| crystal | symmetry | functional | CIELAB lightness L* | color coordinate a* | b* (CIELAB color) | metric chroma C*ab |
|---|---|---|---|---|---|---|
| La6CO2N3 | C2/m | r2SCAN | 50 | -5 | -1 | 5 |
| Sn3TeSe8 | R-3m | r²SCAN+rVV10 | 67 | -1 | -6 | 6 |
| Mg4Ir7As6 | Im-3m | r2SCAN | 75 | -1 | 8 | 8 |
| Pt5Cu3 | Cmmm | r2SCAN | 86 | 1 | 4 | 4 |
| TiRuC | P-62m | r2SCAN | 79 | -2 | 2 | 2 |
| ScTiAu4Al2 | P4/mmm | r2SCAN | 76 | 0.00 | -1 | 1 |
| Ac2Ni2I | P-6m2 | r²SCAN+rVV10 | 72 | 0.00 | 2 | 2 |
| La3YAu4 | P4/mmm | r2SCAN | 83 | -12 | 15 | 19 |
| La3Pt2Sn4 | C2/m | r2SCAN | 72 | 2 | 0.00 | 2 |
| ZrCoRhAl | F-43m | r2SCAN | 74 | -3 | 0.00 | 3 |
| Cu5Au4 | I4/mmm | r2SCAN | 84 | 1 | 12 | 12 |
| UNTe | P4/nmm | r2SCAN | 72 | -1 | 4 | 4 |
| CaEuPd4Tl2 | P-6m2 | r2SCAN | 78 | 3 | 6 | 7 |
| Pd2TiSi | Cmcm | r2SCAN | 80 | 0.00 | 3 | 3 |
| LaSb2P | Pm | r²SCAN+rVV10 | 78 | 2 | 4 | 5 |
| HfNiPtGa | F-43m | r2SCAN | 72 | -1 | 1 | 1 |